DFT results

Task: estimate the r2SCAN-L result for Si substituting for In (site 3 of 6) in a sheet of In6Ga2TeSe7 (1 in 12) (remark: doubtful).
Answer: work function 3.79 eV

Q: What does mBEEF give for a neutral Cu vacancy (site 1 of 2) in Pt3Cu4 (R3) (28-atom cell)?
A: The density of states within about 0.4 eV of the Fermi level is 0.750 states/eV per atom.

Task: estimate the SevenNet-0 (machine-learned potential) result for substitutional zirconium on the tin site (ZrSn) in cubic Ti3Sn (Pm-3m) (1 of 8 replaced).
Answer: substitution energy 1.94 eV

Task: estimate the SevenNet-l3i5 (machine-learned potential) result for BaNi3Ga2 (P-1) (remark: doubtful).
Answer: shear modulus (Hill average) 17.19 GPa, Young's modulus (Hill average) 45.83 GPa, Poisson's ratio (Hill average) 0.333, longitudinal speed of sound in a polycrystal 3.240 km/s, transverse speed of sound in a polycrystal 1.622 km/s and elastic Debye temperature 202.4 K